{"compound": "tetragonal Zr₅Ti₂N₇", "space_group": "I4/mmm, #139", "system": "Ta_Zr (site 2 of 3), 20% Ta", "method": "r²SCAN+SOC", "average DOS within approximately ±0.4 eV of the Fermi level [states/eV per atom]": 0.407}
{"compound": "rhombohedral Zr₅S₈", "space_group": "R-3m, #166", "system": "Te_S (4-fold site), 1 in 32", "method": "r2SCAN", "remark": "doubtful: the cells may differ in a second way, such as a distortion that only some of them made, so their differences needn't come from the stated change", "average DOS within approximately ±0.4 eV of the Fermi level [states/eV per atom]": 0.387}
{"compound": "hexagonal TiFeP", "space_group": "P-62m, #189", "method": "HSE06", "average DOS within approximately ±0.4 eV of the Fermi level [states/eV per atom]": 0.335}
{"compound": "rhombohedral SnGe₃Si₁₀", "space_group": "R3m, #160", "method": "HSE06", "average DOS within approximately ±0.4 eV of the Fermi level [states/eV per atom]": 0.051}
{"compound": "tetragonal Sr₂Rh₄AgSn₃", "space_group": "P-4m2, #115", "method": "PBEsol", "average DOS within approximately ±0.4 eV of the Fermi level [states/eV per atom]": 0.458}
{"compound": "orthorhombic Ni₂AgZnF₈", "space_group": "Cmmm, #65", "system": "V_F (q = 0) (next to 1 Ag, 1 F and 2 Ni), 24-atom cell", "method": "PBEsol", "remark": "not the ground state", "average DOS within approximately ±0.4 eV of the Fermi level [states/eV per atom]": 0.570, "spin polarization near the Fermi level [%]": -44.81, "M_tot per cell [μ_B]": 7.946, "maximum atom-resolved spin moment [μ_B]": 1.689}
{"compound": "hexagonal Ti₆Al₂P", "space_group": "P-62m, #189", "method": "HISS", "average DOS within approximately ±0.4 eV of the Fermi level [states/eV per atom]": 0.500}
{"compound": "monoclinic Y₃Zn₂Si₄", "space_group": "C2/m, #12", "system": "Yᵢ (q = 0), 27-atom cell", "method": "PBEsol", "average DOS within approximately ±0.4 eV of the Fermi level [states/eV per atom]": 0.360}
{"compound": "tetragonal Ni₂CuSn", "space_group": "P4/mmm, #123", "system": "V_Ni (q = 0), 32-atom cell", "method": "r2SCAN", "average DOS within approximately ±0.4 eV of the Fermi level [states/eV per atom]": 0.506}
{"compound": "rhombohedral CuPtF₆", "space_group": "R-3, #148", "system": "vanadium-for-platinum substitution, 1 in 4", "method": "r²SCAN+D3(BJ)-ATM", "average DOS within approximately ±0.4 eV of the Fermi level [states/eV per atom]": 0.319, "spin polarization near the Fermi level [%]": -91.41, "M_tot per cell [μ_B]": 3, "maximum atom-resolved spin moment [μ_B]": 0.713}
{"compound": "ThCr2Si2-type BaRh₂As₂", "space_group": "I4/mmm, #139", "system": "Ru_Rh, 25% Ru", "method": "PBEsol", "average DOS within approximately ±0.4 eV of the Fermi level [states/eV per atom]": 0.549}
{"compound": "orthorhombic AuCu₄", "space_group": "Immm, #71", "system": "Au_Cu (q = 0) (next to 1 Au and 11 Cu), 35-atom cell", "method": "BEEF-vdW", "average DOS within approximately ±0.4 eV of the Fermi level [states/eV per atom]": 0.284}
{"compound": "cubic CuSbF₆", "space_group": "Fm-3m, #225", "system": "Nb_Sb, 1 in 4", "method": "PBEsol", "average DOS within approximately ±0.4 eV of the Fermi level [states/eV per atom]": 0.295, "M_tot per cell [μ_B]": 0.000, "maximum atom-resolved spin moment [μ_B]": 0.000}
{"compound": "orthorhombic TaWMo₂Ru₂Pt₂", "space_group": "Cmmm, #65", "method": "PBEsol", "average DOS within approximately ±0.4 eV of the Fermi level [states/eV per atom]": 0.661, "mixing energy relative to WMoRuPt and TaMoRuPt in the Pmmm structure [meV atom⁻¹]": -2.465}
{"compound": "monoclinic Ag₅Al₇", "space_group": "Pm, #6", "system": "V_Al (q = 0) (site 1 of 5), 24-atom cell", "method": "r²SCAN+SOC", "average DOS within approximately ±0.4 eV of the Fermi level [states/eV per atom]": 0.297}
{"compound": "orthorhombic Ti₆Co₂NiPd₃", "space_group": "Cmmm, #65", "method": "WC", "average DOS within approximately ±0.4 eV of the Fermi level [states/eV per atom]": 1.213}
{"compound": "PtTa2S4Se2", "system": "P substituting for Se in a sheet, 1 in 10", "method": "HSE06", "average DOS within approximately ±0.4 eV of the Fermi level [states/eV per atom]": 0.097}
{"compound": "trigonal YSc₃C₂S₂", "space_group": "P3m1, #156", "method": "PBEsol", "average DOS within approximately ±0.4 eV of the Fermi level [states/eV per atom]": 0.112, "VRH shear modulus G [GPa]": 89.58, "VRH-averaged elastic modulus E [GPa]": 217.8, "stiffness matrix element C11 [GPa]": 239.8, "stiffness matrix element C12 [GPa]": 72.27, "stiffness matrix element C13 [GPa]": 64.36}
{"compound": "monoclinic MgLaNi₂Si₂", "space_group": "C2/m, #12", "method": "r²SCAN+rVV10", "average DOS within approximately ±0.4 eV of the Fermi level [states/eV per atom]": 0.571}
{"compound": "CaCu7O12", "space_group": "Im-3", "system": "neutral Cu vacancy (6-fold site), 40-atom cell", "method": "LDA", "average DOS within approximately ±0.4 eV of the Fermi level [states/eV per atom]": 0.693}
{"compound": "orthorhombic UFe₂B₆", "space_group": "Immm, #71", "system": "C_B (3-fold site), 1 in 18", "method": "PBEsol", "average DOS within approximately ±0.4 eV of the Fermi level [states/eV per atom]": 0.748, "spin polarization near the Fermi level [%]": 20.89, "M_tot per cell [μ_B]": 3.629, "maximum atom-resolved spin moment [μ_B]": 0.903}
{"compound": "tetragonal TaPt₆Al", "space_group": "P4/mmm, #123", "method": "mBEEF", "average DOS within approximately ±0.4 eV of the Fermi level [states/eV per atom]": 0.296}
{"compound": "C11b MoGe₂", "system": "Cd_Ge, 1 in 18", "method": "r²SCAN+SOC", "average DOS within approximately ±0.4 eV of the Fermi level [states/eV per atom]": 0.311}
{"compound": "trigonal AgCu₂", "space_group": "P-3m1, #164", "system": "Cd_Ag, 1 in 9", "method": "PBEsol", "average DOS within approximately ±0.4 eV of the Fermi level [states/eV per atom]": 0.306}
{"compound": "hexagonal CaNb₆Sn₆", "space_group": "P6/mmm, #191", "method": "PBEsol", "average DOS within approximately ±0.4 eV of the Fermi level [states/eV per atom]": 0.530}
{"compound": "hexagonal TiNbGe", "space_group": "P-62m, #189", "system": "V_Nb (q = 0), 27-atom cell", "method": "SCAN", "average DOS within approximately ±0.4 eV of the Fermi level [states/eV per atom]": 0.583}
{"compound": "Sr2PtPd3", "space_group": "R-3m", "system": "neutral Pd vacancy, 24-atom cell", "method": "HSE06", "average DOS within approximately ±0.4 eV of the Fermi level [states/eV per atom]": 0.275}
{"compound": "Pd3In2Sb", "space_group": "Cmcm", "method": "PBEsol", "average DOS within approximately ±0.4 eV of the Fermi level [states/eV per atom]": 0.431}
{"compound": "orthorhombic PdNiIn₄", "space_group": "Fmmm, #69", "system": "Zn_In, 1 in 16", "method": "HSE06", "average DOS within approximately ±0.4 eV of the Fermi level [states/eV per atom]": 0.342}
{"compound": "NiAs-type IrSn", "space_group": "P63/mmc", "method": "HSE06", "average DOS within approximately ±0.4 eV of the Fermi level [states/eV per atom]": 0.313}
{"compound": "B2 VRu", "system": "In_V, 6.25% In", "method": "r2SCAN", "average DOS within approximately ±0.4 eV of the Fermi level [states/eV per atom]": 1.339}
{"compound": "monoclinic ordered Sr₁.₅Ca₀.₅YO₃", "space_group": "Cm, #8", "method": "HSE06", "average DOS within approximately ±0.4 eV of the Fermi level [states/eV per atom]": 0.190, "mixing energy relative to Ca₂YO₃ and Sr₂YO₃ in the P-3m1 structure [meV atom⁻¹]": 10.08}